| Crystal | System | Theory | Remark | ¹⁷O quadrupolar coupling constant C_Q [MHz] |
|---|---|---|---|---|
| reduced-density amorphous InGaZnO4 (ρ = 5.53 g cm⁻³) | O atom (bonded to 2 In, 1 Ga and 1 Zn at 1.92 to 2.27 Å), defect-free, quenched sample 5 | r2SCAN with semicore states | such values missed their lab check; a learned potential made the glass; the sign means little, as η is near 1 | -1.80 |